First-principles data

Q: What does r²SCAN give for the (100) MgIn2F4 surface (space group C2/c, #15) (outermost layer In, subsurface F, from the bulk band edges)?
A: The E_vac − E_CBM is 2.5 eV.

Task: estimate the r²SCAN result for the (100) Cu3PSe2S2 surface (space group Pmn2_1, #31) (outermost layer S, subsurface 2 Cu, from the bulk band edges).
Answer: E_vac − E_CBM 5.0 eV

Task: estimate the HSE06 result for the (010) surface of Ba2LaInTe5 (space group Cmc21) (ending in LaTe over Te, from the bulk band edges).
Answer: E_vac − E_CBM 3.8 eV

Task: estimate the HSE06 result for the (101) LaYSe3 surface (space group Pnma, #62) (outermost layer La (out of LaSe2), subsurface 2 Se (out of LaSe2) and Se, from the bulk band edges).
Answer: E_vac − E_CBM 3.6 eV

Task: estimate the HSE06 result for the (101) surface of Ba2CaCu2HgO6 (space group P4/mmm) (ending in CuO over Ba, from the bulk band edges).
Answer: E_vac − E_CBM 2.5 eV

Task: estimate the r²SCAN result for the (102) surface plane of keutschite (AgCu2AsS4) (outermost layer S, subsurface AgCu2AsS2, from the bulk band edges).
Answer: E_vac − E_CBM 5.3 eV

Q: What does HSE06 give for the (001) Ba2RuO2Se2 surface (space group C2/m, #12) (outermost layer BaSe, subsurface O, from the bulk band edges)?
A: The E_vac − E_CBM is 2.2 eV.

Q: What does r²SCAN give for the (010) double perovskite Sr2TmSbO6 surface (outermost layer O, subsurface O and SrO, from the bulk band edges) (remark: 4f levels left out)?
A: The E_vac − E_CBM is 2.0 eV.

Task: estimate the r²SCAN result for the (001) La2Zn2SbAsO2 surface (space group P4mm, #99) (outermost layer a half-occupied layer of Sb, subsurface 2 Zn, from the bulk band edges).
Answer: E_vac − E_CBM 4.7 eV

Task: estimate the HSE06 result for the (100) Mg2GaVN4 surface (space group Pmn2_1, #31) (outermost layer a half-occupied layer of Mg2N2, subsurface GaVN2, Mg2N2 and GaVN2, from the bulk band edges).
Answer: E_vac − E_CBM 1.7 eV

Task: estimate the HSE06 result for the (110) Aurivillius-phase SrBi2Ta2O9 surface (space group Cmc2_1, #36) (outermost layer BiO, subsurface O, from the bulk band edges).
Answer: E_vac − E_CBM 3.6 eV
In experiments on SrBi2Ta2O9 (Cmc21), the electron affinity is 3.4 eV (film, XPS).

Task: estimate the r²SCAN result for the (10-2) monoclinic WO3 surface (space group P2_1/c, #14) (outermost layer W, subsurface O, from the bulk band edges).
Answer: E_vac − E_CBM 6.6 eV
Experiment gives WO3 (P21/c) an electron affinity of 6.4 eV.

Task: estimate the HSE06 result for the (100) AgCoPO4 surface (space group P-1, #2) (outermost layer O, subsurface O and AgP, from the bulk band edges).
Answer: E_vac − E_CBM 3.9 eV

Q: What does r²SCAN give for the (101) SrCuSeF surface (space group P4/nmm, #129) (outermost layer Sr, subsurface CuF, from the bulk band edges)?
A: The E_vac − E_CBM is 0.7 eV.

Task: estimate the r²SCAN result for the (001) MnTiVSe2S2 surface (space group Cm, #8) (outermost layer Se, subsurface V, from the bulk band edges).
Answer: E_vac − E_CBM 5.1 eV

Q: What does HSE06 give for the (10-10) surface of BaCaMgF6 (space group P-31c) (ending in Mg (out of CaMg) over 2 F, 2 F, Ca (out of CaMg) and 2 F, from the bulk band edges)?
A: The E_vac − E_CBM is 0.9 eV.